Computed values

formula	symmetry	method	bulk modulus [GPa]
Ba2CdH6	Fm-3m, #225	PBEsol+D3(BJ)	43
MgLaAg2Cu2	P-3m1, #164	HSE06	66
In4PAs3	I-42m	GFN1-xTB (tight binding)	56
Mg2Cd4SeTe5	P3m1	PET-OMat-S (machine-learned potential)	36
LaScAu2O6	P2/m, #10	SevenNet-0 (machine-learned potential)	103
RbGaGeBr6	P312, #149	PET-OMat-S (machine-learned potential)	13
Hf3Ti2In	Cmmm, #65	PET-MAD-S 1.6 (machine-learned potential)	99
ordered AlP0.25As0.5Sb0.25	Pmm2, #25	PBEsol	70
In2Al2PSbAs2	Pm	MACE-MPA-0 (machine-learned potential)	61
MgZn7S4Se4	P3m1	PET-OMat-S (machine-learned potential)	60
MgZnSi2P4	I-4	PET-OMAD-S (machine-learned potential)	82
Al4ZrSiO10	Amm2	MACE-MPA-0+D3(BJ) (machine-learned potential)	191